DFT results

NaCu₂Te₂ (P3̄m1, trigonal) was studied in DFT-LDA, where its formation energy per atom equals -0.30 eV atom⁻¹.
Within r2SCAN+rVV10, NdScTe₃ (Cmcm, orthorhombic) is found to have a formation energy per atom of -1.59 eV atom⁻¹.
Within r2SCAN meta-GGA, Nd₃CdO (Pm3̄m, cubic) is found to have a formation energy per atom of -1.41 eV atom⁻¹.
Zn₃In₂Te₆ (R3, rhombohedral) was studied in r2SCAN+U, where its formation energy per atom equals -0.51 eV atom⁻¹.
Within r2SCAN meta-GGA, Sr₃Ga (P6₃/m, hexagonal) is found to have a formation energy per atom of -0.24 eV atom⁻¹.
rock salt PbPo was studied in r2SCAN+rVV10, where its formation energy per atom equals -0.33 eV atom⁻¹.
SrTaF7 (P21/m) was studied in r2SCAN meta-GGA, where its formation energy per atom equals -3.83 eV atom⁻¹.
Sc₂Ga₃ (Fdd2, orthorhombic) was studied in r2SCAN meta-GGA, where its formation energy per atom equals -0.64 eV atom⁻¹.
Within DFT (PBEsol), NiPd₂Te₂ (Ibam, orthorhombic) is found to have a formation energy per atom of -0.34 eV atom⁻¹.
Ba₃GaN₃ (P6₃/m, hexagonal) was studied in HSE06 hybrid DFT, where its formation energy per atom equals -0.52 eV atom⁻¹.
NaCu3S3 (R-3) was studied in r2SCAN meta-GGA, where its formation energy per atom equals -0.51 eV atom⁻¹.
Within r2SCANh, Ca₄AsCl₅ (C2/m, monoclinic) is found to have a formation energy per atom of -2.45 eV atom⁻¹.
Ba3InN (Imma) was studied in rev-vdW-DF2, where its formation energy per atom equals -0.47 eV atom⁻¹.
Al₂Hf₅N₃ (R3̄m, rhombohedral) was studied in r2SCAN meta-GGA, where its formation energy per atom equals -1.34 eV atom⁻¹.
CuInCl₄ (P4̄2c, tetragonal) was studied in r2SCAN+rVV10, where its formation energy per atom equals -1.11 eV atom⁻¹.
Within r2SCAN meta-GGA, In₃AlN₄ (Cm, monoclinic) is found to have a formation energy per atom of -0.41 eV atom⁻¹.